DFT results

tetragonal (P42/nmc) HfO2 with La on 6.25% of the cation sites and compensating vacancies on 1.56% of the O sites, with the dopants filling adjacent cation planes in turn, normal to the polar phase's b axis, stress-free, Hf30La2O63 cell by r2SCAN (remark: not checked against measurements; the tetragonal cell is distorted, and is tetragonal only on average) -> calculated E_gap (counting any defect levels) 4.60 eV
Zn-Zr co-doped wurtzite AlN with 16.7% Zn and 16.7% Zr on the cation sites, (0001) film at -1% biaxial strain, one quasi-random Al32Zn8Zr8N48 cell, uniform polarization reversal through the layered hexagonal structure by HSE06 on r²SCAN+rVV10 geometries -> calculated E_gap (at the transition state) 2.02 eV
B4 Al0.75Sc0.25N with 4.17% As occupancy of the anion site, stress-free, one quasi-random Al36Sc12N46As2 cell by HSE06 on r²SCAN+rVV10 geometries (remark: this method missed its lab check) -> calculated E_gap (counting any defect levels) 3.62 eV
tetragonal HfO2:Y,P (P42/nmc, 6.25% Y and 6.25% P relative to all cations), stress-free, one quasi-random Hf28Y2P2O64 cell by HSE06 (remark: not checked against measurements; the tetragonal cell is distorted, and is tetragonal only on average) -> calculated E_gap (counting any defect levels) 6.17 eV